rocksalt ScS, ε_biax = +3% in the (111) plane
functional: DFT-PBE
ρλ figure of merit for basal-plane transport: 9.051 10⁻¹⁶ Ω m²
ρλ product along [001]: 8.927 10⁻¹⁶ Ω m²

AlB2-type NbB₂ (P6/mmm)
functional: DFT-PBEsol
ρλ figure of merit for basal-plane transport: 6.196 10⁻¹⁶ Ω m²
ρλ product along [001]: 5.831 10⁻¹⁶ Ω m²